Computed values

compound & system & functional & remark & result \\
\hline
bare W(110) & tetrakis(tert-butoxo)hafnium adsorbed on a full inhibitor layer of butanethiol (bound by BuSH → C4H9S* + ½ H2; 6.1 per nm²), less one molecule per cell,, 1.48 nm² cell & transition-state theory on optB88-vdW//r2SCAN+rVV10 & not checked against measurements; the reference layer relaxed to a lower form; with estimated vibrations & Arrhenius activation energy of molecular desorption (250 °C) 1.23 eV; log10 of the rate constant of molecular desorption in s⁻¹ (150 °C) 6.2; log10 of the rate constant of molecular desorption in s⁻¹ (250 °C) 9.0; log10 of the rate constant of molecular desorption in s⁻¹ (350 °C) 10.9 \\
amorphous SiO2 with 4.1 OH/nm² & reaction O-H* + Ni(dmap)2 → O-Ni(dmap)* + Hdmap (Ni(dmap)2 = bis(1-dimethylamino-2-propoxo)nickel), supercell area 1.45 nm², p_gas = 10 Pa & transition-state theory on optB88-vdW//r2SCAN+rVV10 & r2SCAN+rVV10 missed its lab check on sticking probabilities; a spin crossing wasn't calculated; a structure isn't fully relaxed; an unconfirmed saddle; its electronic state is in doubt; one patch of a glass that a learned potential made; the path was followed in a higher electronic state; the slab has a lower form; with estimated vibrations & log10 of the net rate per site in s⁻¹, ignoring competing reactions (150 °C) -3.7; log10 of the net rate per site in s⁻¹, ignoring competing reactions (250 °C) 0.9; log10 of the net rate per site in s⁻¹, ignoring competing reactions (350 °C) 3.7; log10 of the net rate per site in s⁻¹, ignoring competing reactions (450 °C) 4.1 \\
hydroxylated m-HfO2(-111) (2.3 terminal OH/nm², 2.3 bridging OH/nm²) & reaction O-H* + Hf(NMe2)4 → O-Hf(NMe2)3* + HNMe2 (Hf(NMe2)4 = tetrakis(dimethylamido)hafnium) at a full inhibitor layer of aniline (bound by aniline + OH* → C6H6N* + H2O; 4.6 per nm²), less one molecule per cell,, simulation cell cross-section 1.31 nm² & r2SCAN+rVV10 & not checked against measurements; a higher saddle may lie on the way; from a constrained structure, not a true saddle & transition-state energy (relative to the separated reactants) 2.71 eV; activation barrier (from the adsorbed state) 3.46 eV; shift of the transition-state energy by the inhibitor (inhibited less uninhibited surface, each at its best site) 5.56 eV \\
bare Cu(111) slab & reaction SiC4H11* → C4H9* + SiH* + H* at a full inhibitor layer of butylsilane (bound by SiH3(nBu) → SiC4H11* + ½ H2; 6.1 per nm²), simulation cell cross-section 1.48 nm² & transition-state theory on r2SCAN+rVV10 & this method missed its lab check on layers' densities and losses; a higher saddle may lie on the way; a surface atom is also pulled from its site; other bonds change too; the product can fall back, so it assumes a further step that takes 1 s; the products may lie far above their lowest places; with estimated vibrations & log10 of the net rate per site in s⁻¹, ignoring competing reactions (150 °C) -17.6; log10 of the net rate per site in s⁻¹, ignoring competing reactions (250 °C) -14.4; log10 of the net rate per site in s⁻¹, ignoring competing reactions (350 °C) -12.2; log10 of the net rate per site in s⁻¹, ignoring competing reactions (450 °C) -10.6 \\
clean TiN (100) facet & reaction MoO2Cl2 → MoO2Cl2* (between the inhibitors) at a full inhibitor layer of butylsilane (bound by SiH3(nBu) → SiC4H11* + ½ H2; 5.6 per nm²), supercell area 1.78 nm², p_gas = 10 Pa & transition-state theory on rev-vdW-DF2//r2SCAN+rVV10 & not checked against measurements; from a constrained structure, not a true saddle; the reference layer relaxed to a lower form; the top may be a constrained point on the way into the layer; with estimated vibrations & Arrhenius activation energy of the reaction from the adsorbed state (400 °C) 3.26 eV; log10 of the rate constant of the reaction from the adsorbed state in s⁻¹ (400 °C) -12.3; log10 of the reverse rate constant in s⁻¹ (400 °C) -33.3; log10 of the reaction probability per collision (400 °C) -27.9 \\
bare Ru(0001) & reaction MeSO3H → O3SMe* + H* (by O-H scission; MeSO3H = methanesulfonic acid), 1.01 nm² cell & optB88-vdW//r2SCAN+rVV10 & not checked against measurements & reaction energy (from the separated reactants to the adsorbed products) -2.39 eV \\
amorphous MoO3 with an OH density of 4.1 nm⁻², as a model of native Mo oxide & reaction O-[C5H5N]* + MoO2Cl2 → O-MoOCl2(O[C5H5N])* at a full inhibitor layer of pyridine (bound by pyridine → C5H4N* + H*; 2.0 per nm²), less one molecule per cell,, simulation cell cross-section 1.46 nm² & rev-vdW-DF2//r2SCAN+rVV10 & not checked against measurements; a lower path may exist; a structure isn't fully relaxed; from a constrained structure, not a true saddle; its electronic state is in doubt; one patch of a glass that a learned potential made & transition-state energy (relative to the separated reactants) 1.44 eV; activation barrier (from the adsorbed state) 2.44 eV \\
amorphous Si3N4 film surface with NH2 and NH site densities of 4.3 and 4.3 nm⁻², respectively & reaction N-H* + Mn(iPr-amd)2 → N-Mn(iPr-amd)* + HiPr-amd (Mn(iPr-amd)2 = bis(N,N'-diisopropylacetamidinato)manganese), supercell area 2.33 nm², p_gas = 10 Pa & transition-state theory on ωB97M-V//r2SCAN+rVV10 & not checked against measurements; its edge-sharing tetrahedra may be unusually reactive; one patch of a glass that a learned potential made; the slab has a lower form & Arrhenius activation energy of desorption of the gaseous product (250 °C) 1.28 eV; log10 of the rate constant of desorption of the gaseous product in s⁻¹ (250 °C) 7.5 \\